Calculated properties

At the PBE+D3(BJ) level, Ti substituting for Pt (Ti_Pt) (next to 6 Se) in PtSSe (P3m1) (substitution level 1/8) shows a theoretical electronic gap between occupied and empty levels of 0.111 eV.

At the AM05 level, a neutral Cu antisite on the In site (Cu_In) in chalcopyrite copper indium diselenide (32-site supercell) shows a theoretical electronic gap between occupied and empty levels of 0.000 eV.

At the LDA level, Ni substituting for Fe in BaFe2S4 (P63) (1 in 8) shows a theoretical electronic gap between occupied and empty levels of 0.173 eV.

According to PBEsol, Pb substituting for Al (Pb_Al) (site 2 of 4) in GaAl4PSb4 (R3m) (substitution level 1/16) (remark: doubtful: the moment doesn't fit the electron count, so bands are partly filled on this k-mesh) has a theoretical electronic gap between occupied and empty levels of 0.000 eV.

According to rev-vdW-DF2, the neutral vacancy (V_C) (site 2 of 2) in graphite (carbon) (P63/mmc) (36-site supercell) (remark: doubtful: the moment doesn't fit the electron count, so bands are partly filled on this k-mesh) has a theoretical electronic gap between occupied and empty levels of 0.000 eV.

At the r2SCAN level, N substituting for O (site 3 of 3) in Mg2Zn3O5 (Imm2) (10% N) shows a theoretical electronic gap between occupied and empty levels of 0.317 eV.

At the PBEsol level, a neutral Al antisite on the As site (Al_As) in Al2PAs (P-4m2) (32-site supercell) (remark: doubtful: the moment doesn't fit the electron count, so bands are partly filled on this k-mesh) shows a theoretical electronic gap between occupied and empty levels of 0.000 eV.

At the PBE level, In substituting for Hg (In_Hg) (site 2 of 3) in HgZnS2 (P3m1) (substitution level 1/9) shows a theoretical electronic gap between occupied and empty levels of 0.000 eV.

At the LDA level, a neutral Ga vacancy (next to 3 As and 1 Sb) in Ga3PAsSb (P3m1) (24-atom cell) shows a theoretical electronic gap between occupied and empty levels of 0.000 eV.

At the optB88-vdW level, In substituting for Si (In_Si) (site 3 of 3) in TiSiC2 (P3m1) (doped with 16.7% indium) shows a theoretical electronic gap between occupied and empty levels of 0.000 eV.

According to PBEsol0, In substituting for Sn (In_Sn) in Sn2TiGeSe8 (P-4) (substitution level 1/4) has a theoretical electronic gap between occupied and empty levels of 0.000 eV.

According to MS2, Si substituting for Al (Si_Al) (site 4 of 5) in GaAl5As6 (P3m1) (doped with 20% silicon) has a theoretical electronic gap between occupied and empty levels of 0.000 eV.

At the PBE+D3(BJ) level, a neutral Te-site vacancy (V_Te) (site 1 of 3) in Mo4S5Te3 (P3m1) (36-site supercell) shows a theoretical electronic gap between occupied and empty levels of 0.000 eV.

According to PBE0@PBE, S substituting for I (S_I) in CaH12O6I2 (P321) (substitution level 1/4) has a theoretical electronic gap between occupied and empty levels of 2.336 eV, a net spin magnetisation per cell of 1 Bohr magnetons and a maximum atom-resolved spin moment of 0.380 Bohr magnetons.

At the PBE0 level, neutral S on the Re site in tetragonal ReSTe (#119) (24-atom cell) shows a theoretical electronic gap between occupied and empty levels of 0.000 eV.

According to PBE, a neutral Cr-site vacancy (V_Cr) in MoCr2Si6 (C222) (36-site supercell) has a theoretical electronic gap between occupied and empty levels of 0.000 eV.

At the HSE06@PBE level, Sb substituting for Se (Sb_Se) in GeSSe (Cc) (doped with 12.5% antimony) shows a theoretical electronic gap between occupied and empty levels of 0.671 eV, a net spin magnetisation per cell of 1 Bohr magnetons and a maximum atom-resolved spin moment of 0.247 Bohr magnetons.

According to PBE0@PBE, C substituting for N (C_N) (site 1 of 2) in β-silicon nitride (P63/m) (substitution level 1/16) has a theoretical electronic gap between occupied and empty levels of 2.424 eV and a maximum atom-resolved spin moment of 0.228 Bohr magnetons.

According to LDA, a neutral Bi-on-Sb antisite (next to 3 Sb and 3 Te) in Ge2BiSb3Te8 (P1) (28-atom cell) has a theoretical electronic gap between occupied and empty levels of 0.000 eV.

At the HSEsol level, I substituting for Se (I_Se) (site 1 of 3) in a sheet of arsenic triselenide (As2Se3) (doped with 16.7% iodine) shows a theoretical electronic gap between occupied and empty levels of 0.216 eV and a maximum atom-resolved spin moment of 0.358 Bohr magnetons.

At the TPSS level, a neutral H interstitial (H_i) in BiSb3SeTe5 (Cm) (30-site supercell) shows a theoretical electronic gap between occupied and empty levels of 0.000 eV.

According to PBEsol, indium monotelluride (InTe) (I4/mcm) ((001) biaxial strain, ε∥ = +1%) has a theoretical electronic gap between occupied and empty levels of 0.000 eV.

According to PBEsol, a neutral Si-site vacancy (V_Si) (next to 4 Si) in Si5Ge3 (P-43m) (32-site supercell) (remark: doubtful: the moment doesn't fit the electron count, so bands are partly filled on this k-mesh) has a theoretical electronic gap between occupied and empty levels of 0.000 eV.

At the PW91 level, Sn substituting for In (Sn_In) in In2SbAs (P-4m2) (substitution level 1/16) shows a theoretical electronic gap between occupied and empty levels of 0.000 eV.